[rev-vdW-DF2] decomposition of adsorbed Si(CH3)3(OC(CH3)(CHC(CH3)(O))) to adsorbed acetylacetonate and adsorbed Si(CH3)3 on Ru(0001), acac: acetylacetonate: d(O–Si) at the transition state for the bond being cleaved = 1.85 angstrom, absolute value of the transition-state imaginary frequency, frozen slab = 124 cm^-1, net QTAIM charge on the adsorbate in the transition state = -0.74 e, zero-point vibrational energy correction to the forward reaction barrier = -0.07 eV
[rev-vdW-DF2] the reaction SiIOH* → OH* + SiI* on Si-terminated hexagonal MoSi2(10-11): d(O–Si) at the transition state for the bond being cleaved = 2.25 angstrom, absolute value of the transition-state imaginary frequency, frozen slab = 141 cm^-1, net QTAIM charge on the adsorbate in the transition state = -0.67 e, zero-point vibrational energy correction to the forward reaction barrier = -0.02 eV
[rev-vdW-DF2] dissociation of adsorbed SiClOC(CH3)(CHC(CH3)(O)) into adsorbed acetylacetonate (acac) and adsorbed SiCl on the Co/Si-terminated (110) surface of CoSi2, acac: acetylacetonate: d(O–Si) at the transition state for the bond being cleaved = 2.76 angstrom, absolute value of the transition-state imaginary frequency, frozen slab = 97 cm^-1, net QTAIM charge on the adsorbate in the transition state = -1.97 e, zero-point vibrational energy correction to the forward reaction barrier = -0.04 eV